First-principles data

GaPd2Zr (space group Fm-3m, no. 225) / HSEsol / D(E) averaged from about 0.2 eV below to about 0.2 eV above E_F: 0.489 states/eV per atom / ⟨v_F⟩: 5.354 10⁵ m/s
Na2LiF6 (space group P321, no. 150) / SevenNet-0 (machine-learned potential) / volume: 12.3 Å3/atom
Ge7S5SeTe (space group R3m, no. 160) / DFT-PBEsol (remark: doubtful: it relaxed to a cell whose proportions differ from the given one's by over 8%) / electron effective mass m*: 0.13 mₑ
Al5AgW2Nb (space group C2, no. 5), (100) plane strained biaxially by +1% / DFT-r2SCAN / d_max from Ag to its first coordination shell: 3.047 Å / out-of-plane strain normal to (100): -1.048 %
Al2CoIr (space group P4/mmm, no. 123) / DFT-r2SCAN / a-axis lattice constant: 2.930 Å / unit cell dimension c: 5.791 Å / theoretical density: 10.19 g cm⁻³ / mean NN distance: 2.503 Å / d_min(Co–first shell): 2.476 Å / d_max from Co to its first coordination shell: 2.476 Å
CoAsO4 (space group P2/m, no. 10) / rev-vdW-DF2 / electron effective mass m*: 1.04 mₑ
Fr2AsOF5 (space group I4mm, no. 107), -1.6% [110] uniaxial strain / DFT-HSE06 (remark: doubtful) / harmonic mean of the directional hole effective masses: 2.770 mₑ
SnCo7 (space group Fm-3m, no. 225), +2.4% [110] uniaxial strain / DFT (LDA) / magnetic moment per atom: 1.12 μB/atom